Calculated properties

Q: What does PBE give for the (11$\bar{2}$0) facet of lithium scandium sulfide LiScS$_2$ in R$\bar{3}$m, no. 166 (3.7 Å film)?
A: The γ$_{surf}$ is 0.60 J/m2.

Task: estimate the PBE result for the (100) facet of magnesium zinc oxide Mg$_3$Zn$_2$O$_5$ in C2/m, no. 12 (17.5 Å film).
Answer: γ$_{surf}$ 2.37 J/m2

Q: What does PET-OMat-S+D3(BJ) (machine-learned potential) give for the (11$\bar{2}$0) facet of wurtzite cadmium telluride (11.6 Å film)?
A: The γ$_{surf}$ is 0.33 J/m2.

Task: estimate the PBE result for the (100) facet of titanium cobalt nickel silicide Ti$_2$CoNiSi$_2$ in Pmn2$_1$, no. 31 (5.5 Å film).
Answer: γ$_{surf}$ 2.48 J/m2

Q: What does PBEsol give for the (11-20) surface of L11 PtCu in R-3m (8.1 Å film)?
A: The γ$_{surf}$ is 2.28 J/m2.

Task: estimate the r2SCAN result for the (0001) facet of hexagonal vanadium disilicide (8.5 Å film) (remark: doubtful: it includes the strain energy of another functional's geometry).
Answer: γ$_{surf}$ 2.10 J/m2

Q: What does PBEsol give for the (110) surface of MnAu2 in I4/mmm (9.4 Å film)?
A: The γ$_{surf}$ is 1.23 J/m2.

Q: What does LDA give for the (001) facet of Co$_2$SbAsSe$_2$ in P2$_1$, no. 4 (17.4 Å film) (remark: doubtful: it includes the strain energy of another functional's geometry)?
A: The γ$_{surf}$ is 1.37 J/m2.